Computed values

all-amorphous HfO2-on-SiO2 stack, Si atom (bonded to 3 O at 1.59 to 1.61 Å and 1 F at 1.63 Å; bonded to the added F; 1.3 Å into the amorphous SiO2 from the interface) at an O vacancy with added 2 F (charge 0; 0.5 Å into the amorphous HfO2 from the interface) in a stack by r2SCAN ΔSCF on HSE06 geometries (remark: atoms' shifts narrowly missed their lab check; one small model of the interface; includes a wider rearrangement of the stack; the frozen core made Si's shifts 12% too large in test molecules) => Si 2p CLS vs. the same atom with the defect absent 1.23 eV
SiO2 on Si(001) (model 3), Si atom (bonded to 3 Si at 2.35 to 2.46 Å; 2.4 Å from the defect's centre; 2.5 Å into the Si from the interface) at a Si vacancy with added 2 H (charge 0; 3.4 Å into the Si from the interface) in a stack by PBEsol ΔSCF on HSE06 geometries (remark: atoms' shifts narrowly missed their lab check; one small model of the interface; the frozen core made Si's shifts 12% too large in test molecules) => Si 2p CLS vs. the same atom with the defect absent 0.06 eV, initial-state Si 2p binding energy shift relative to the same atom in the defect-free structure 0.43 eV, screening part of the defect-induced Si 2p core-level shift (same atom, with vs. without the defect) -0.37 eV
amorphous ZrO2 on amorphous SiO2, Si atom (bonded to 3 O at 1.66 to 1.70 Å and 1 Zr at 2.88 Å; 1.4 Å from the defect's centre; 0.9 Å into the amorphous SiO2 from the interface) at an O vacancy (charge 0; 0.3 Å into the amorphous ZrO2 from the interface) in a stack by HSE06 ΔSCF (remark: atoms' shifts narrowly missed their lab check; one small model of the interface; the frozen core made Si's shifts 12% too large in test molecules) => Si 2p CLS vs. the same atom with the defect absent -1.40 eV
Si4O5N2 on Si(001), Si atom (bonded to 1 H at 1.47 Å, 2 O at 1.65 to 1.67 Å and 1 N at 1.78 Å; bonded to the added H; 2.5 Å into the amorphous Si4O5N2 from the interface) at an O vacancy with added H (charge -1; 2.1 Å into the amorphous Si4O5N2 from the interface) in a stack by HSE06 ΔSCF (remark: atoms' shifts narrowly missed their lab check; one small model of the interface; the frozen core made Si's shifts 12% too large in test molecules) => Si 2p CLS vs. the same atom with the defect absent -0.88 eV